Crystal, Symmetry, Functional, Volume per atom [Å³/atom]
TaAs (tantalum monoarsenide), P63/mmc, GGA-PBEsol, 17.1